Computed values

formula & symmetry & case & theory & G-modulus [GPa] & Young's modulus of elasticity [GPa] \\
\hline
Fe14Ca4O25 & R32 & - & r2SCAN+U & 62 & 164 \\
Lu2O2S & P-3m1 & - & r2SCAN+rVV10 & 78 & 198 \\
ordered Ta1.5Nb0.5S3 & P6322 & - & r2SCAN+rVV10 & 79 & 193 \\
HgIrHf2 & P4/nmm & - & r²SCAN & 44 & 119 \\
infinite-layer SrCuO2 & P4/mmm & - & r2SCAN+U & 74 & 185 \\
AlBePTe & R3m & - & r²SCAN & 46 & 115 \\
GaTaAs & I4/mmm & - & r²SCAN & 88 & 221 \\
ordered Ba0.2Sr0.8O & R-3m & - & r²SCAN & 48 & 122 \\
In7ReB8O24 & P-1 & - & r²SCAN & 75 & 197 \\
α-MoO3 & - & - & r2SCAN+U & 56 & 135 \\
MoGa7Si8O28 & P1 & - & r²SCAN & 66 & 167 \\
Mg6ZnAlSbTe7 & Pmn21 & - & r2SCAN+rVV10 & 15 & 40 \\
CrAs2 & C2/m & no spin & r²SCAN & 97.6 & 237 \\
Ta8Zr3C7 & C2/m & - & r²SCAN & 109 & 284 \\
HfTiCN & P4/nmm & - & r²SCAN & 204 & 485 \\
CaBa4Ge2 & C2/c & - & PBEsol & 11 & 26 \\